| crystal | space group | functional | magnetic moment per atom [μB per atom] |
|---|---|---|---|
| LiIn2Ga | P4/mmm | r2SCAN meta-GGA | 0.00 |
| K₂Pb₂Te₃ | R3 | r2SCAN meta-GGA | 0.00 |
| Ba₃CdLa₈Se₁₆ | P4̄ | r2SCAN+rVV10 | 0.00 |
| Be₅Nb | P6/mmm | DFT (PBE) | 0.00 |
| FeMgSc₂ | P4/mmm | r2SCAN meta-GGA | 0.24 |
| Ca₂NbO₆Y | R3 | DFT (PBEsol) | 0.00 |
| BiNbO4 | C2/c | r2SCAN+D4 | 0.00 |
| As₂SnZn₂ | P3̄m1 | r2SCAN meta-GGA | 0.00 |
| PPtY | P6₃/mmc | r2SCAN+rVV10 | 0.00 |
| ClNa₃ | P4/mmm | r2SCAN+rVV10 | 0.00 |
| BRbS₈ | C2 | r2SCAN+rVV10 | 0.00 |
| SrPa2Pt3P3 | P-6m2 | r2SCAN meta-GGA | 0.00 |